r²SCAN run on HfSr2SiO6(311) slab (space group Fm-3m, #225) finished: surface energy γ = 1.35 J m⁻²
r2SCAN+rVV10 run on Ga4In4Mg5Se17(211) slab (space group I-4, #82) (remark: may be polar) finished: surface energy γ = 0.63 J m⁻²